Simulation summary

| Formula | System | Functional | Remark | Reduction of the lattice thermal conductivity at 300 K [%] | Added thermal resistivity at 300 K [m K/kW] |
|---|---|---|---|---|---|
| 4H-carborundum | chlorine on the carbon site (Cl_C), 4H polytype, C(h) site, q = +3, no phonon-carrier scattering, defect concentration 1×10²⁰ cm⁻³, directionally averaged | r2SCAN + T-matrix and Boltzmann transport | this method missed its lab check on dopants that give free carriers; the defect's scattering is probably a little low | 47 | 2.1 |